compound, space group, system, functional, remark, mean atomic volume [Å3/atom]
PbSnSeTe, P21/m, -, r2SCAN+rVV10+SOC, -, 30.2
SrThF6, Fm-3m, -, HSE06, -, 25.2
ScIr2Pb, Fm-3m, -, SevenNet-l3i5 (machine-learned potential), -, 18.0
Zn2SnSiN4, I-4, ε_biax = +1% in the (001) plane, LDA, -, 11.5
lanthanum diselenide (LaSe2), Immm, ε_biax = +0.75% in the (010) plane, BLYP, -, 32.4
RbNaMg2P2, P4mm, -, PET-MAD-S 1.6+D3(BJ) (machine-learned potential), -, 24.3
Ba2SbNbO6, C2/m, -, SCAN+rVV10, -, 15.2
CaAu2GaAl, I-4m2, -, r²SCAN, -, 20.3
Mg2CdO3, P-3m1, -, AM05, -, 10.8
Ba2PdPtH8, C2/m, -, MS1, -, 14.5
Ca3LaFe4C4, I4mm, -, MACE-MPA-0 (machine-learned potential), -, 16.7
Mg2STe, I-42d, external pressure of 3 GPa, PET-OMAD-S+D3(BJ) (machine-learned potential), -, 25.0
B2 cobalt aluminide, -, -, r²SCAN, -, 11.3
BaAg2HfS4, I222, -, AM05, -, 24.4
Ge2Si, I41/amd, -, LDA, -, 21.4
Hf3PtSe8, P-3m1, -, rVV10, -, 25.0
ZnGa3Ge4, Imm2, -, PET-OMAD-S (machine-learned potential), doubtful: it relaxed to a cell whose proportions differ from the given one's by over 8%, 18.0
Cd4TeS3, P-43m, -, SCAN+rVV10, -, 27.2
ScSO, Cm, -, MS0, -, 15.7
Sc4Se3SCl4, Fmm2, -2% biaxial strain in the (001) plane, SevenNet-l3i5+D3(BJ) (machine-learned potential), -, 23.1
CdZn2Se3, P3m1, external pressure of 1.5 GPa, PBEsol+D3(BJ), -, 23.5
Cs4RbCuO2Se, P4/mmm, -, GGA-PBEsol, -, 33.9
In6Se3S, Pm, -, N12, -, 26.1
anti-K2NiF4-type Ca4Bi2O, -, -, GGA-PBEsol, -, 25.8